First-principles data

1. amorphous InGaZnO_x (In/Ga/Zn molar ratio 3/1/1), O atom (bonded to 1 In, 2 Ga and 1 Zn; 3.29 Å from the defect) at interstitial H (charge +1; as a hydroxyl; nearest metals In at 2.5 Å, Ga at 2.6 Å, In at 2.7 Å, In at 2.7 Å and In at 2.8 Å): r2SCAN meta-GGA (remark: not checked against measurements; a learned potential made the glass; without the cell's charged background, about 0.2 eV higher per unit of positive charge; with the core hole its sign may differ) initial-state O 1s binding-energy shift (relative to its element's mean in the defect-free film) 0.95 eV, initial-state O 1s binding-energy shift (relative to the same atom without the defect) 0.14 eV
2. amorphous In-Zn oxide (In:Zn = 1:1), O atom (bonded to 1 In and 3 Zn; 3.51 Å from the defect) at interstitial H (charge -1; as a hydroxyl; nearest metals Zn at 2.3 Å, In at 2.5 Å, In at 2.6 Å, In at 2.8 Å and In at 2.8 Å): r2SCAN meta-GGA (remark: not checked against measurements; a learned potential made the glass; metals trap two of the electrons, and in HSE06 such forms are almost never as stable as charge +1; includes a lasting rearrangement of the glass; without the cell's charged background, about 0.2 eV higher per unit of positive charge; with the core hole its sign may differ) initial-state O 1s binding-energy shift (relative to its element's mean in the defect-free film) 0.18 eV, initial-state O 1s binding-energy shift (relative to the same atom without the defect) 0.08 eV